Simulation summary

compound & case & theory & remark & result \\
\hline
aqueous conversion of [Zn(H2P2O7)(H2O)4] (octahedral, singlet, ligand bound by 2 phosphoryl O, protonated at phosphoryl O ×2) to [Zn(H2P2O7)(H2O)5] (octahedral, singlet, ligand bound by 1 phosphoryl O, protonated at phosphoryl O ×2) & balanced by liquid water; ligand, in any protonation state: pyrophosphate & PBE0-D3(BJ)/SMD//B3LYP-D4 with no outer waters & not checked against measurements & standard ΔG at 25 °C 6.8 kJ/mol \\
gas-phase dissociation ZnEt(vinyl)⁻ → ZnEt + C2H3⁻ & - & ωB97M-V//ωB97X-D3(BJ) & not checked against measurements; the ion is at best metastable & 0 K dissociation energy 2.30 eV \\